Computed values

According to detailed balance with unit sticking on rev-vdW-DF2, CH4(ads) on CoSi2(111) with Si termination (remark: this method missed its lab check on binding energies) has a log10 of the desorption rate constant in s⁻¹ at 200 °C of 11.1, a log10 of the desorption rate constant in s⁻¹ at 300 °C of 11.1 and a log10 of the desorption rate constant in s⁻¹ at 400 °C of 11.1.
At the detailed balance with unit sticking on optB88-vdW//rev-vdW-DF2 level, AlH3 adsorbed on Mo(110) (remark: the same calculation in rev-vdW-DF2 missed its lab check on binding energies; some starts fell apart, so it may be short-lived) shows a log10 of the desorption rate constant in s⁻¹ at 200 °C of -16.0, a log10 of the desorption rate constant in s⁻¹ at 300 °C of -10.4 and a log10 of the desorption rate constant in s⁻¹ at 400 °C of -6.5.
At the detailed balance with unit sticking on optB88-vdW//rev-vdW-DF2 level, MoOCl adsorbed on the Si-terminated (112) surface of tetragonal MoSi2 (remark: the same calculation in rev-vdW-DF2 missed its lab check on binding energies) shows a log10 of the desorption rate constant in s⁻¹ at 200 °C of -39.9, a log10 of the desorption rate constant in s⁻¹ at 300 °C of -29.7 and a log10 of the desorption rate constant in s⁻¹ at 400 °C of -22.6.
According to detailed balance with unit sticking on RPBE//rev-vdW-DF2, PhEt adsorbed on Ru(10-15) (PhEt: ethylbenzene) (remark: the same calculation in rev-vdW-DF2 missed its lab check on binding energies) has a log10 of the desorption rate constant in s⁻¹ at 200 °C of 10.3, a log10 of the desorption rate constant in s⁻¹ at 300 °C of 11.7 and a log10 of the desorption rate constant in s⁻¹ at 400 °C of 12.6.
At the detailed balance with unit sticking on rev-vdW-DF2 level, SiCl3F adsorbed on Si-terminated TiSi2(111) (Strukturbericht C54) (remark: this method missed its lab check on binding energies) shows a log10 of the desorption rate constant in s⁻¹ at 200 °C of 12.8, a log10 of the desorption rate constant in s⁻¹ at 300 °C of 13.2 and a log10 of the desorption rate constant in s⁻¹ at 400 °C of 13.6.
According to detailed balance with unit sticking on r2SCAN+rVV10//rev-vdW-DF2, Ir(111) with adsorbed HF (remark: the same calculation in rev-vdW-DF2 missed its lab check on binding energies) has a log10 of the desorption rate constant in s⁻¹ at 200 °C of 11.3, a log10 of the desorption rate constant in s⁻¹ at 300 °C of 11.6 and a log10 of the desorption rate constant in s⁻¹ at 400 °C of 11.7.
At the detailed balance with unit sticking on r2SCAN+rVV10//rev-vdW-DF2 level, Rh(MeCp)(chd) adsorbed on Rh(211) (chd: 1,3-cyclohexadiene) (remark: the same calculation in rev-vdW-DF2 missed its lab check on binding energies; the slab's lower magnetic state isn't used) shows a log10 of the desorption rate constant in s⁻¹ at 200 °C of -20.9, a log10 of the desorption rate constant in s⁻¹ at 300 °C of -14.0 and a log10 of the desorption rate constant in s⁻¹ at 400 °C of -9.1.
At the detailed balance with unit sticking on optB88-vdW//rev-vdW-DF2 level, C2H2 on the mixed nickel/silicon-terminated NiSi (111) surface (remark: the same calculation in rev-vdW-DF2 missed its lab check on binding energies) shows a log10 of the desorption rate constant in s⁻¹ at 200 °C of -10.8, a log10 of the desorption rate constant in s⁻¹ at 300 °C of -5.9 and a log10 of the desorption rate constant in s⁻¹ at 400 °C of -2.5.
At the detailed balance with unit sticking on r2SCAN+rVV10//rev-vdW-DF2 level, O2 on the mixed aluminum/cobalt-terminated CoAl (110) surface (remark: the same calculation in rev-vdW-DF2 missed its lab check on binding energies; some starts fell apart, so it may be short-lived; the slab's lower magnetic state isn't used) shows a log10 of the desorption rate constant in s⁻¹ at 200 °C of -6.1, a log10 of the desorption rate constant in s⁻¹ at 300 °C of -2.2 and a log10 of the desorption rate constant in s⁻¹ at 400 °C of 0.5.
According to detailed balance with unit sticking on r2SCAN+rVV10//rev-vdW-DF2, Ru(C6H6)(chd) adsorbed on Ru/Si-terminated CsCl-type RuSi(110) (chd: 1,3-cyclohexadiene) (remark: the same calculation in rev-vdW-DF2 missed its lab check on binding energies) has a log10 of the desorption rate constant in s⁻¹ at 200 °C of 7.5, a log10 of the desorption rate constant in s⁻¹ at 300 °C of 9.2 and a log10 of the desorption rate constant in s⁻¹ at 400 °C of 10.4.
According to detailed balance with unit sticking on optB88-vdW//rev-vdW-DF2, CH3 adsorbed on Si-terminated NiSi2(111) (remark: the same calculation in rev-vdW-DF2 missed its lab check on binding energies) has a log10 of the desorption rate constant in s⁻¹ at 200 °C of -10.9, a log10 of the desorption rate constant in s⁻¹ at 300 °C of -6.2 and a log10 of the desorption rate constant in s⁻¹ at 400 °C of -2.9.
At the detailed balance with unit sticking on rev-vdW-DF2 level, CH3CH2CH3 on the mixed aluminum/rhodium-terminated RhAl (110) surface (remark: this method missed its lab check on binding energies) shows a log10 of the desorption rate constant in s⁻¹ at 200 °C of 11.5, a log10 of the desorption rate constant in s⁻¹ at 300 °C of 12.1 and a log10 of the desorption rate constant in s⁻¹ at 400 °C of 12.5.
According to detailed balance with unit sticking on optB88-vdW//rev-vdW-DF2, NbH3Cp2 adsorbed on Si-terminated NbSi2(10-12) (remark: the same calculation in rev-vdW-DF2 missed its lab check on binding energies) has a log10 of the desorption rate constant in s⁻¹ at 200 °C of 1.7, a log10 of the desorption rate constant in s⁻¹ at 300 °C of 4.4 and a log10 of the desorption rate constant in s⁻¹ at 400 °C of 6.3.
At the detailed balance with unit sticking on r2SCAN+rVV10//rev-vdW-DF2 level, HF on the mixed cobalt/silicon-terminated CoSi (100) surface (remark: the same calculation in rev-vdW-DF2 missed its lab check on binding energies; the slab's lower magnetic state isn't used) shows a log10 of the desorption rate constant in s⁻¹ at 200 °C of 10.2, a log10 of the desorption rate constant in s⁻¹ at 300 °C of 10.8 and a log10 of the desorption rate constant in s⁻¹ at 400 °C of 11.2.
At the detailed balance with unit sticking on r2SCAN+rVV10//rev-vdW-DF2 level, the Si-terminated TiSi(210) slab with C2H2 adsorbed (bulk axes b < c < a) (remark: the same calculation in rev-vdW-DF2 missed its lab check on binding energies) shows a log10 of the desorption rate constant in s⁻¹ at 200 °C of -11.3, a log10 of the desorption rate constant in s⁻¹ at 300 °C of -6.3 and a log10 of the desorption rate constant in s⁻¹ at 400 °C of -2.9.
At the detailed balance with unit sticking on optB88-vdW//rev-vdW-DF2 level, Ni(EtCp)2 adsorbed on Al/Ni-terminated NiAl(110) (remark: the same calculation in rev-vdW-DF2 missed its lab check on binding energies) shows a log10 of the desorption rate constant in s⁻¹ at 200 °C of 7.5, a log10 of the desorption rate constant in s⁻¹ at 300 °C of 9.4 and a log10 of the desorption rate constant in s⁻¹ at 400 °C of 10.7.
At the detailed balance with unit sticking on optB88-vdW//rev-vdW-DF2 level, (CH3)2NNH2 adsorbed on Hf/N-terminated HfN(100) (remark: the same calculation in rev-vdW-DF2 missed its lab check on binding energies; the program warned about an electronic state) shows a log10 of the desorption rate constant in s⁻¹ at 200 °C of 2.3, a log10 of the desorption rate constant in s⁻¹ at 300 °C of 5.0 and a log10 of the desorption rate constant in s⁻¹ at 400 °C of 6.8.
According to detailed balance with unit sticking on RPBE//rev-vdW-DF2, Cu(111) with adsorbed CuCl (remark: the same calculation in rev-vdW-DF2 missed its lab check on binding energies) has a log10 of the desorption rate constant in s⁻¹ at 200 °C of -1.5, a log10 of the desorption rate constant in s⁻¹ at 300 °C of 1.4 and a log10 of the desorption rate constant in s⁻¹ at 400 °C of 3.5.
According to detailed balance with unit sticking on rev-vdW-DF2, cyclo[CH2CH2CH2CH2CH2CH2] adsorbed on Al-terminated γ-TiAl(110) (remark: this method missed its lab check on binding energies) has a log10 of the desorption rate constant in s⁻¹ at 200 °C of 11.4, a log10 of the desorption rate constant in s⁻¹ at 300 °C of 11.9 and a log10 of the desorption rate constant in s⁻¹ at 400 °C of 12.3.